| crystal | system | functional | directionally averaged hole effective mass (harmonic mean) [m_0] | strain energy [meV per atom] | direction-averaged in-plane stress σ$_{ip}$ (positive for tension) [GPa] | experiment |
|---|---|---|---|---|---|---|
| sphalerite (ZnS) | (001)-plane biaxial strain: +3% | PBE | 0.367 | 9.470 | 2.435 | unstrained ZnS (zincblende, F-43m): hole mass = 0.59 m_e (300 K) |